[GGA-PBEsol] Co (Fm-3m), open step along [11-2] on the (111) surface, unreconstructed, one layer high, from the vicinal (243) surface with terraces 7.3 Å wide, for the Co atom with 6 neighbours within 2.94 Å: atomic shift from the bulk-truncated position perpendicular to the vicinal plane (positive toward the vacuum) = -0.13 Å, average relative bond-length change Δd/d_bulk = -2.9 %, mean energy of the filled d states (EF set to zero) = -2.05 eV, magnetic moment on the atom = 1.88 Bohr magnetons
[r2SCAN+rVV10] initially bare Al(100), after adsorbing 3.1 Br per nm², removal of one surface atom as AlBr3(g), 1.27 nm² cell (remark: not checked against measurements; a rebuilt layer, which a real surface needn't reach; an upper bound): E_removal (easiest site found, any ligands from the surface) = 1.87 eV
[PBE0-D3(BJ) on r2SCAN+rVV10 geometries] Si2N2O in non-crystalline form, reaction Si-N + CH3OH → Si-OCH3 + H-N of one molecule with one Si-N bond, at one 1.74 Å bond picked for a low product, with the attacked Si bonded to 1 O and 3 N, and the leaving N to 3 Si at angles of 115° and 121° to the bond (remark: a learned potential made the glass; the attacked bond doesn't fully break): calculated HOMO–LUMO gap of the transition-state cell at Γ = 5.17 eV, calculated Γ-point band gap of the product supercell = 5.37 eV
[HSE06 on r2SCAN geometries] amorphous indium gallium oxide with an atomic In:Ga ratio of 1:2, O atom (bonded to 1 In and 2 Ga; 2.41 Å from the defect) at an O vacancy with two H 3.5 and 4.1 Å away (charge 0; as two H on metals; the missing O was bonded to 1 In and 2 Ga; the metals nearest to the vacant site are Ga at 2.0 Å, In at 2.0 Å, Ga at 2.3 Å, In at 3.0 Å and In at 3.5 Å) (remark: such values missed their lab check; a learned potential made the glass): ¹⁷O quadrupolar coupling constant C_Q = 6.36 MHz
[DD-r2SCAN + one-dimensional multiphonon theory with HSE06 coupling] 2H-MoS2, hydrogen in an interstitial position, net spin 1 μB at charge 0 and 0 μB at charge -1 (remark: from an extrapolated curve; such values missed their lab check badly, and real capture can be far faster): σn(T = 300 K) for direct multiphonon capture of an electron at a defect of charge 0 = 3.2e-16 cm²
[LC-ωPBE-D3(BJ)/SMD//B3LYP-D4] reaction of the OH⁻ anion with AlCl2(H2O)–SbH2 (model compound for AlSb) that cleaves the Al–Sb linkage in water, 3 further explicit waters, etchant at 1 mol/L, hydrolysis (remark: this method missed its lab check; the metal has fewer neighbors than in many solids, so may react far more easily than its film; the metal may hold too few waters; ωB97M-V's barriers on metals are below measured ones): ΔG‡(25 °C, largest rise from reactants or any earlier minimum) = 30.6 kJ mol⁻¹, log10 of the per-bond transition state theory rate in s⁻¹ at 25 °C in 1 M etchant = 7.4
[r²SCAN] amorphous In-Ga-Zn-O (In:Ga:Zn = 10:1:1), In atom (with a share of the trapped electrons; neighbours O at 2.12, 2.12 and 2.14 Å; nearest metal Ga at 2.69 Å; 2.64 Å from the defect) at interstitial H (charge -1; as a hydroxyl; nearest metals In at 2.6 Å, In at 2.6 Å, In at 2.8 Å, In at 2.9 Å and Zn at 2.9 Å) (remark: not checked against measurements; a learned potential made the glass; metals trap two of the electrons, and in HSE06 such forms are almost never as stable as charge +1; includes a lasting rearrangement of the glass; without the cell's charged background, about 0.2 eV higher per unit of positive charge; with the core hole its sign may differ): In 1s binding energy shift without final-state effects, relative to the In average in the defect-free film = 0.27 eV, In 1s binding energy shift without final-state effects, relative to the same atom in the absence of the defect = 0.18 eV
[r2SCAN+rVV10//rev-vdW-DF2] dissociation of adsorbed CH3CH2I into adsorbed C2H5 and I on Rh(111) with 1.9 preadsorbed Cp ligands per nm², 1.57 nm² cell (remark: the same calculation in rev-vdW-DF2 missed its lab check on clean surfaces' barriers; any barrier to entering the layer is left out; the slab's lower magnetic state isn't used): energy of the activated complex relative to the reactant in the gas phase = -0.97 eV
[HSE06 ΔSCF on r2SCAN geometries] monoclinic Ga2O3, complex of sulfur substituting for oxygen and lithium substituting for gallium, charge +2, on the Ga site with 6 O at 1.94 to 2.07 Å and the O site with 4 Ga at 1.87 to 2.07 Å, atom: Li with 4 O at 1.78 to 2.12 Å, 1 S at 2.30 Å and 2 Ga at 2.58 Å, part of the defect (remark: such values missed their lab check, which had only other elements): Li 1s binding energy minus that of lithium substituting for gallium in charge state -2 = 1.46 eV
[PBEsol on HSE06 geometries] zinc-blende GaAs (F-43m), Ga on As's site next to Ga on As's site, charge -1, spin 1/2, about C1 symmetry, nucleus: Ga with 4 Ga at 2.39 to 2.55 Å, part of the defect and with the most spin (remark: sensitive to the k-mesh; rough, as it's sensitive to the k-mesh; the isotropic part lacks core polarization): gallium-69 contact hyperfine constant = -13.5 MHz, ⁶⁹Ga anisotropic hyperfine parameter b (A∥ = a + 2b) = 47.2 MHz
[LAK with a full core hole on r2SCAN geometries] amorphous In-Ga oxide (In:Ga = 3:1), mean spectrum of 64 random O atoms, defect-free, 1 eV broadening, energy scale calibrated to ZnO's measured peak (remark: such values missed their lab check; a learned potential made the glass): photon energy at which the O K-edge absorption cross section first reaches 0.25 Mb = 531.74 eV, O K-edge XAS intensity-weighted average energy (IWAE, 528–548 eV) = 538.37 eV, O K-edge NEXAFS peak position (1st of 2) = 533.8 eV, E_peak (O K-edge XAS, 2nd of 2 peaks) = 538.0 eV
[rev-vdW-DF2 on r2SCAN+rVV10 geometries] GeSe in non-crystalline form, reaction Ge-Se + CH3OH → Ge-OCH3 + H-Se of one molecule with one Ge-Se bond, at the bond with the lowest transition state found (remark: barely checked against measurements; a learned potential made the glass; probably about 0.2 eV too low, to judge by coupled cluster on molecules; a higher saddle may lie on the way): activation energy relative to the molecule's lowest-energy state next to the bond = 1.28 eV
[r²SCAN] amorphous indium zinc oxide with an atomic In:Zn ratio of 1:2, O atom (bonded to 4 Zn; 3.57 Å from the defect) at interstitial H (charge -1; as a hydroxyl; nearest metals Zn at 2.7 Å, In at 2.7 Å, Zn at 2.8 Å, Zn at 3.1 Å and Zn at 3.1 Å) (remark: such values missed their lab check; a learned potential made the glass; it may ionize in a larger cell; metals trap two of the electrons, and in HSE06 such forms are almost never as stable as charge +1; includes a lasting rearrangement of the glass; the sign means little, as η is near 1): ¹⁷O quadrupolar coupling constant C_Q = -2.65 MHz, quadrupolar asymmetry parameter ηQ = 0.93
[PBE0-D3(BJ)/SMD//B3LYP-D4] wet-etch step in which H3PO4 in water breaks the Si-O bond of the SiO2 cluster model Si(OSiH3)F2-OSiH3, 6 further explicit waters, etchant at 1 mol/L, an alternative to the lowest path found, associative path (remark: this method missed its lab check): ΔG‡(25 °C, largest rise from reactants or any earlier minimum) = 68.7 kJ mol⁻¹
[r²SCAN] α-quartz O2Si, complex of the oxygen vacancy and magnesium substituting for silicon, net spin 0 μB at charge +2 and 1 μB at charge +1, in a metastable form at charge +1 (remark: it has rearranged away from the named sites; an unsure charge correction): offset ΔQ of the potential energy curve minima for charge states +2 and +1 = 9.39 amu^½ Å, largest shift in atomic position between the relaxed +2 and +1 charge states = 1.13 Å
[ωB97M-V//ωB97X-D3(BJ)] gas-phase conversion of SnHCl3 to SnH2Cl2 via protonolysis by H2 with release of HCl (remark: this method missed its lab check on activation energies): Δ‡H at 298 K (singlet PES, referenced to separated reactants) = 187.8 kJ mol⁻¹